We ran PBE0-D3(BJ)/SMD//B3LYP-D4 on the solution-phase reaction CH<sub>3</sub>C(O)OOH + Si(OH)<sub>3</sub>(Ge(GeH<sub>3</sub>)<sub>3</sub>) → CH<sub>3</sub>COOH + Si(OH)<sub>3</sub>(OGe(GeH<sub>3</sub>)<sub>3</sub>) (solvent: water) (1 mol dm⁻³ in pure water, undissociated forms, no explicit solvent) (remark: checked against only a few measurements) and found that its Gibbs energy of reaction at 25 °C is -431.0 kJ/mol.

When the aqueous reaction H2O2 + Si(OH)3(Si(GeH3)3) → H2O + Si(OH)3(OSi(GeH3)3) (undissociated molecules at 1 mol/L in pure water, no explicit solvent) is calculated with PBE0-D3(BJ)/SMD//B3LYP-D4 (remark: checked against only a few measurements), the Gibbs energy of reaction at 25 °C is -489.7 kJ/mol.